Simulation summary

Calculations on Ra2Pt (R-3m) (wavelength: 633, thickness: 10) with r²SCAN, from the optical spectrum yield a Drude plasma energy ħω_p of 2.66 eV.
Calculations on SrPd2Ga (R-3m) with r²SCAN, from the optical spectrum yield a Drude plasma energy ħω_p of 5.95 eV.
With r²SCAN, from the optical spectrum, we obtain for Li2Mg4Ag2Si3 (Immm, No. 71) a Drude plasma energy ħω_p of 1.57 eV.
Calculations on ScHfN2 (I41/amd) (wavelength: 633, thickness: 10) with PBEsol, from the optical spectrum yield a Drude plasma energy ħω_p of 6.80 eV.
Calculations on SrBi2Sb (P4/mmm, No. 123) (wavelength: 633, thickness: 10) with PBEsol, from the optical spectrum yield a Drude plasma energy ħω_p of 6.72 eV.
With r²SCAN, from the optical spectrum, we obtain for SrPtIn2 (Cmcm) a Drude plasma energy ħω_p of 4.29 eV.
Calculations on Hf2BSe MAX phase (wavelength: 633, thickness: 10) with r²SCAN, from the optical spectrum yield a Drude plasma energy ħω_p of 4.29 eV.
Calculations on CaHgGa (P-6m2, No. 187) with r²SCAN, from the optical spectrum yield a Drude plasma energy ħω_p of 5.44 eV.
With r²SCAN+rVV10, from the optical spectrum, we obtain for SrAc2Te2Se (Immm) a Drude plasma energy ħω_p of 4.21 eV.
With r²SCAN, from the optical spectrum, we obtain for MgAl (P4/mmm) a Drude plasma energy ħω_p of 9.51 eV.
Calculations on Li6NiZn2Si3 (Imm2, No. 44) with r²SCAN, from the optical spectrum yield a Drude plasma energy ħω_p of 5.06 eV.
Calculations on CaCd2 (Fd-3m, No. 227) with r²SCAN, from the optical spectrum yield a Drude plasma energy ħω_p of 5.90 eV.
Calculations on SrAu2 (Imma, No. 74) with r²SCAN+rVV10, from the optical spectrum yield a Drude plasma energy ħω_p of 4.73 eV.
With PBEsol, from the optical spectrum, we obtain for TiMoRe (P-3m1, No. 164) (wavelength: 633, thickness: 10) a Drude plasma energy ħω_p of 6.56 eV.
With r²SCAN+rVV10, from the optical spectrum, we obtain for LiAcSb2Te (P4/nmm, No. 129) a Drude plasma energy ħω_p of 5.13 eV.
With r²SCAN, from the optical spectrum, we obtain for NbSe4 (Pccm, No. 49) a Drude plasma energy ħω_p of 2.14 eV.
With r²SCAN, from the optical spectrum, we obtain for NaCl-type scandium bismuthide a Drude plasma energy ħω_p of 2.49 eV.
Calculations on MoCrB2 (I-4m2, No. 119) with r²SCAN, from the optical spectrum yield a Drude plasma energy ħω_p of 2.35 eV.
With r²SCAN, from the optical spectrum, we obtain for SrPt2Si2 (P4/nmm, No. 129) a Drude plasma energy ħω_p of 4.95 eV.
With PBEsol, from the optical spectrum, we obtain for CaMgAg (Pnma) (wavelength: 350, thickness: 10) a Drude plasma energy ħω_p of 4.64 eV.
With r²SCAN, from the optical spectrum, we obtain for SrInSn2 (P4/mmm, No. 123) a Drude plasma energy ħω_p of 7.21 eV.
With r²SCAN, from the optical spectrum, we obtain for LiRu2As (Fm-3m) a Drude plasma energy ħω_p of 7.52 eV.
With PBEsol, from the optical spectrum, we obtain for NaPtSb (F-43m, No. 216) (wavelength: 633, thickness: 10) a Drude plasma energy ħω_p of 6.16 eV.
With PBEsol, from the optical spectrum, we obtain for LiMgIr (P6_3/mmc, No. 194) (wavelength: 633, thickness: 10) a Drude plasma energy ħω_p of 5.39 eV.